Q: What does ωB97M-V//r²SCAN+rVV10 give for an inhibitor layer of 1,3-dimethylimidazol-2-ylidene (bound by IMe → IMe*) on a-Al2O3 with a surface OH coverage of 7.2 per nm² (surface cell area 1.11 nm²) (remark: r2SCAN+rVV10 missed its lab check on layers' densities and losses; one more molecule would fit; one patch of a glass that a learned potential made; the slab has a lower form)?
A: The ΔE_rxn per added molecule, 0 → 0.9 nm⁻² is -1.94 eV and the ΔE_rxn per added molecule, 0.9 → 1.8 nm⁻² is -0.73 eV.

Q: What does r²SCAN+rVV10 give for an inhibitor layer of butylamine (bound by BuNH2 → C4H10N* + ½ H2) on clean Ru(0001) surface (surface cell area 1.57 nm²) (remark: this method missed its lab check on layers' densities and losses)?
A: The ΔE_rxn per added molecule, 0 → 0.6 nm⁻² is -1.46 eV, the ΔE_rxn per added molecule, 0.6 → 1.3 nm⁻² is -1.19 eV, the ΔE_rxn per added molecule, 1.3 → 1.9 nm⁻² is -1.07 eV, the ΔE_rxn per added molecule, 1.9 → 2.5 nm⁻² is -0.74 eV and the ΔE_rxn per added molecule, 2.5 → 3.2 nm⁻² is -0.21 eV.

Q: What does BEEF-vdW on rev-vdW-DF2 geometries give for an ordered monolayer of the thiol C6H5F9S (R-SH → RS* + H*, R = 1H,1H,2H,2H-perfluorohexyl, H* on a surface anion) on clean monoclinic HfO2(-111) (remark: not checked against measurements; a small difference, which magnifies errors; at one density or more, protons moved, so the layer isn't quite the equation's product)?
A: The reaction energy per additional molecule as coverage goes from 2.29 to 3.44 nm⁻² (negative if favourable) is -1.2 eV.

Q: What does optB88-vdW//r²SCAN+rVV10 give for an inhibitor layer of trimethoxy(propyl)silane (bound by Si(nPr)(OMe)3 → SiC6H15O3* + ½ H2) on clean Cu(111) surface (surface cell area 1.48 nm²) (remark: r2SCAN+rVV10 missed its lab check on layers' densities and losses; the full layer is bonded otherwise than a lone molecule; the full layer is unfavourable at 200 °C and 100 Pa; this layer may not form)?
A: The ΔE_rxn per added molecule, 1.3 → 2 nm⁻² is -0.12 eV and the ΔE_rxn per added molecule, 2 → 2.7 nm⁻² is 1.35 eV.